Simulation summary

compound  case  method  remark  result
non-crystalline HfO₂ with 6.7 surface OH groups per square nanometer  reaction [C6H6N]* + MoCl5 → Cl* + [C6H6N]MoCl4 at a full inhibitor layer of aniline (bound by aniline + OH* → C6H6N* + H2O; 4.2 per nm²), cell footprint 1.19 nm², gas pressure set to 10 Pa  transition-state theory on optB88-vdW//r2SCAN+rVV10  not checked against measurements; from a constrained structure, not a true saddle; one patch of a glass that a learned potential made; the adsorbed precursor is ionized, so this holds only at about one per cell; the separated products may be too high; with estimated vibrations  log10 of net reaction events per site per second at 250 °C, disregarding competing reactions -4.5; log10 of net reaction events per site per second at 400 °C, disregarding competing reactions -3.9; log10 of net reaction events per site per second at 550 °C, disregarding competing reactions -3.5
single Sb-for-Al substitution in the surface plane of Al₃Sc(111) with mixed Al/Sc termination  -  rev-vdW-DF2  -  height of the antimony atom over the uppermost atoms of the pristine surface 0.26 Å; distance of Sb from the ideal lattice position 0.27 Å; shortest Sb–Sc distance 2.91 Å; shortest Sb–Al distance 3.01 Å; q_Bader(Sb) -1.01 e; max. host atom displacement 0.12 Å